## Ti$_3$Sn (Pm$\bar{3}$m, No. 221), under uniaxial strain of -1.5% in the [001] direction
PBE results
mean density of states in a window of roughly ±0.2 eV centred on E$_F$: 1.427 states/eV per atom
average electron speed at the Fermi level: 1.816 10⁵ m/s
E$_{strain}$: 0.462 meV/atom
σ$_{uniaxial}$ (tensile > 0): -0.399 GPa

## ordered In$_{0.25}$Ga$_{0.75}$N (P3m1, No. 156), under uniaxial strain of -1% in the [0001] direction
PET-OMat-S (machine-learned potential) results
V/N: 12.7 Å³ per atom

## ordered Zr$_{0.25}$Ti$_{0.75}$O$_2$ (P2/m, No. 10), (100) biaxial strain, ε = +3%
rigid-ion Morse (force field) results
E$_{strain}$: 21.79 meV/atom
mean in-plane normal stress in the tension-positive convention: 10.22 GPa

## MnFePtNi$_9$ (P4mm, No. 99), (110) biaxial strain, ε = -1%
PBE results
net magnetization: 1.00 μ_B/atom